First-principles data

scheelite-type AgTcO4 (I41/a) was studied in r²SCAN+rVV10, where its net magnetization equals 0.00 μ_B/atom.

CsAsO3 (Pma2) was studied in r²SCAN, where its net magnetization equals 0.00 μ_B/atom.